{"formula": "elementary step Ir(hfac)(CO)₂* → Ir(CF₃C(O)CC(CF₃)O)(CO)₂* + H* on O-precovered Ir(111) (5.0 O/nm²)", "case": "1.61 nm² cell, hfac: hexafluoroacetylacetonate", "xc": "harmonic transition-state theory on r2SCAN+rVV10//rev-vdW-DF2", "remark": "the same calculation in rev-vdW-DF2 missed its lab check on clean surfaces' barriers; the barrier may be far too high, as the path may not begin at the reactant's lowest pose; may be too fast, as any rise to the separated fragments isn't counted", "log10 k_f(200 °C) in s⁻¹": 2.8, "log10 k_f(300 °C) in s⁻¹": 4.5, "log10 k_f(400 °C) in s⁻¹": 5.8, "log10 of the reactive sticking probability at 300 °C, assuming no blocking by the layer": 0.0}
{"formula": "reaction Al(CH3CH(CH2)CH3)2(Me-amd)* → Al(CH3CH(CH2)CH3)2* + Me-amd* on Al/Cu-terminated θ-CuAl2(101)", "case": "Me-amd: N,N'-dimethylacetamidinate", "xc": "harmonic transition-state theory on optB88-vdW//rev-vdW-DF2", "remark": "the same calculation in rev-vdW-DF2 missed its lab check on barriers", "log10 k_f(200 °C) in s⁻¹": 10.9, "log10 k_f(300 °C) in s⁻¹": 11.4, "log10 k_f(400 °C) in s⁻¹": 11.7, "log₁₀(k_−1/s⁻¹), reverse step, per site with θ = 1 for each reacting adsorbate, T = 300 °C": 10.9, "log10 of the reactive uptake coefficient per gas-surface collision at T = 300 °C": 0.0}
{"formula": "reaction Ru(Me-amd)2(CO)2* → Ru(Me-amd)(CO)2* + Me-amd* on Al-terminated RuAl(100) precovered with 4.3 C2H5 per nm²", "case": "1.61 nm² cell, Me-amd: N,N'-dimethylacetamidinate", "xc": "harmonic transition-state theory on rev-vdW-DF2", "remark": "this method missed its lab check on clean surfaces' barriers; the barrier may be too high, as the path starts above the reactants' lowest state; only an estimate, as no saddle converged; may be too fast, as any rise to the separated fragments isn't counted", "log10 k_f(200 °C) in s⁻¹": -9.8, "log10 k_f(300 °C) in s⁻¹": -6.5, "log10 k_f(400 °C) in s⁻¹": -4.2, "log10 of the reactive sticking probability at 300 °C, assuming no blocking by the layer": -19.0}
{"formula": "reaction CNH2* → NH2* + C* on Al-terminated D023-ZrAl3(110)", "xc": "harmonic transition-state theory on r2SCAN+rVV10//rev-vdW-DF2", "remark": "the same calculation in rev-vdW-DF2 missed its lab check on barriers", "log10 k_f(200 °C) in s⁻¹": 7.0, "log10 k_f(300 °C) in s⁻¹": 8.0, "log10 k_f(400 °C) in s⁻¹": 8.8, "log₁₀(k_−1/s⁻¹), reverse step, per site with θ = 1 for each reacting adsorbate, T = 300 °C": -3.9}
{"formula": "reaction Ru(cymene)(tmm)* + O* → Ru(cyclo[C(C(CH3)2)CHCHC(CH3)CHCH])(tmm)* + OH* on Ru(0001) precovered with 5.0 O per nm²", "case": "1.59 nm² cell, cymene: p-cymene, tmm: trimethylenemethane", "xc": "harmonic transition-state theory on optB88-vdW//rev-vdW-DF2", "remark": "the same calculation in rev-vdW-DF2 missed its lab check on clean surfaces' barriers; may be too fast, as any rise to the separated fragments isn't counted", "log10 of the forward rate constant in s⁻¹ at 200 °C, per site at unit coverages": 0.9, "log10 of the forward rate constant in s⁻¹ at 300 °C, per site at unit coverages": 3.3, "log10 of the forward rate constant in s⁻¹ at 400 °C, per site at unit coverages": 5.0}
{"formula": "the reaction cyclo[CH(O)CH2CH2CHCHCH2CH2CH]* + O* → cyclo[CCH(O)CH2CH2CHCHCH2CH2]* + OH* on Rh(100)", "xc": "harmonic transition-state theory on rev-vdW-DF2", "remark": "this method missed its lab check on barriers", "log10 of the forward rate constant in s⁻¹ at 200 °C, per site at unit coverages": 4.9, "log10 of the forward rate constant in s⁻¹ at 300 °C, per site at unit coverages": 6.3, "log10 of the forward rate constant in s⁻¹ at 400 °C, per site at unit coverages": 7.3, "log₁₀(k_−1/s⁻¹), reverse step, per site with θ = 1 for each reacting adsorbate, T = 300 °C": 0.8}
{"formula": "CH₂CCH₂O* → CH₂CCH₂* + O* on Co(0001)", "xc": "harmonic transition-state theory on RPBE//rev-vdW-DF2", "log10 k_f(200 °C) in s⁻¹": 8.1, "log10 k_f(300 °C) in s⁻¹": 8.9, "log10 k_f(400 °C) in s⁻¹": 9.5}
{"formula": "SiCl₃–Cl bond-breaking step SiCl₄* → SiCl₃* + Cl* on Si-terminated NiSi₂(111) with 5.2 CH₂CHCH₂ nm⁻² preadsorbed", "case": "1.15 nm² cell", "xc": "harmonic transition-state theory on optB88-vdW//rev-vdW-DF2", "remark": "the same calculation in rev-vdW-DF2 missed its lab check on clean surfaces' barriers; the surface itself rearranges; the layer has a lower arrangement that the search missed; the search may have missed a lower arrangement of the layer; the barrier may be too low, as DFT didn't follow the whole path; may be too fast, as any rise to the separated fragments isn't counted", "log10 k_f(200 °C) in s⁻¹": -9.4, "log10 k_f(300 °C) in s⁻¹": -5.5, "log10 k_f(400 °C) in s⁻¹": -2.7}
{"formula": "elementary reaction MoBr₄(ads) + SiI₃(ads) → MoBr₃(ads) + SiBrI₃(ads) on Mo/Si-terminated tetr-MoSi₂(110)", "xc": "harmonic transition-state theory on optB88-vdW//rev-vdW-DF2", "remark": "the same calculation in rev-vdW-DF2 missed its lab check on barriers", "log10 of the forward rate constant in s⁻¹ at 200 °C, per site at unit coverages": 1.9, "log10 of the forward rate constant in s⁻¹ at 300 °C, per site at unit coverages": 3.8, "log10 of the forward rate constant in s⁻¹ at 400 °C, per site at unit coverages": 5.2, "log₁₀(k_−1/s⁻¹), reverse step, per site with θ = 1 for each reacting adsorbate, T = 300 °C": 11.8}
{"formula": "reaction Ti(CH3CH(CH3)O)4* → Ti(CH3CH(CH3)O)3(CH3C(CH3)O)* + H* on Si-terminated C54-TiSi2(111) precovered with 2.8 CH3CH(CH3)O per nm²", "case": "1.82 nm² cell", "xc": "harmonic transition-state theory on r2SCAN+rVV10//rev-vdW-DF2", "remark": "the same calculation in rev-vdW-DF2 missed its lab check on clean surfaces' barriers; the surface itself rearranges; the search may have missed a lower arrangement of the layer; may be too fast, as any rise to the separated fragments isn't counted", "log10 k_f(200 °C) in s⁻¹": -5.2, "log10 k_f(300 °C) in s⁻¹": -2.2, "log10 k_f(400 °C) in s⁻¹": 0.0, "log10 of the reactive sticking probability at 300 °C, assuming no blocking by the layer": -12.9}
{"formula": "CHCHCC* → C₂H₂* + C2* on the Al/Cu-terminated η2-CuAl(001) surface, indexed with b < c < a", "xc": "harmonic transition-state theory on optB88-vdW//rev-vdW-DF2", "remark": "the same calculation in rev-vdW-DF2 missed its lab check on barriers", "log10 k_f(200 °C) in s⁻¹": 1.3, "log10 k_f(300 °C) in s⁻¹": 3.2, "log10 k_f(400 °C) in s⁻¹": 4.6, "log₁₀(k_−1/s⁻¹), reverse step, per site with θ = 1 for each reacting adsorbate, T = 300 °C": 6.0}
{"formula": "reaction Si2Cl6* → 2 SiCl3* on Co/Si-terminated CoSi(100) precovered with 1.9 (Cp) per nm²", "case": "1.56 nm² cell", "xc": "harmonic transition-state theory on rev-vdW-DF2", "remark": "this method missed its lab check on clean surfaces' barriers; the barrier may be far too high, as the path may not begin at the reactant's lowest pose; may be too fast, as any rise to the separated fragments isn't counted", "log10 k_f(200 °C) in s⁻¹": -2.3, "log10 k_f(300 °C) in s⁻¹": 0.3, "log10 k_f(400 °C) in s⁻¹": 2.2, "log10 of the reactive sticking probability at 300 °C, assuming no blocking by the layer": -1.0}
{"formula": "the reaction Hf(N(CH3)2)* → Hf(CH3NCH2)* + H* on Si-terminated HfSi(210) (axes b < c < a)", "xc": "harmonic transition-state theory on RPBE//rev-vdW-DF2", "remark": "the barrier may be too low, as DFT didn't follow the whole path", "log10 k_f(200 °C) in s⁻¹": 8.9, "log10 k_f(300 °C) in s⁻¹": 9.8, "log10 k_f(400 °C) in s⁻¹": 10.5, "log₁₀(k_−1/s⁻¹), reverse step, per site with θ = 1 for each reacting adsorbate, T = 300 °C": 8.4}
{"formula": "surface reaction CHCHCCCH_ads → C₂H₂_ads + CHCC_ads at the Co/Si-terminated (110) surface of CoSi₂", "xc": "harmonic transition-state theory on RPBE//rev-vdW-DF2", "remark": "the surface itself rearranges", "log10 k_f(200 °C) in s⁻¹": -2.6, "log10 k_f(300 °C) in s⁻¹": 0.3, "log10 k_f(400 °C) in s⁻¹": 2.3}
{"formula": "reaction Ni(iPr-amd)* + H* → Ni* + HiPr-amd* on Ni/Si-terminated NiSi(010) (axes b < a < c)", "case": "HiPr-amd: N,N'-diisopropylacetamidine, iPr-amd: N,N'-diisopropylacetamidinate", "xc": "harmonic transition-state theory on optB88-vdW//rev-vdW-DF2", "remark": "the same calculation in rev-vdW-DF2 missed its lab check on barriers", "log10 of the forward rate constant in s⁻¹ at 200 °C, per site at unit coverages": -2.0, "log10 of the forward rate constant in s⁻¹ at 300 °C, per site at unit coverages": 0.7, "log10 of the forward rate constant in s⁻¹ at 400 °C, per site at unit coverages": 2.6, "log₁₀(k_−1/s⁻¹), reverse step, per site with θ = 1 for each reacting adsorbate, T = 300 °C": 4.5}
{"formula": "the reaction Ti(CH3CH(CH3)O)* → Ti(CH3CH(CH2)O)* + H* on Si/Ti-terminated Ti5Si3(0001)", "xc": "harmonic transition-state theory on optB88-vdW//rev-vdW-DF2", "remark": "the same calculation in rev-vdW-DF2 missed its lab check on barriers; the program warned about an electronic state", "log10 k_f(200 °C) in s⁻¹": 6.9, "log10 k_f(300 °C) in s⁻¹": 7.9, "log10 k_f(400 °C) in s⁻¹": 8.6, "log₁₀(k_−1/s⁻¹), reverse step, per site with θ = 1 for each reacting adsorbate, T = 300 °C": -5.0}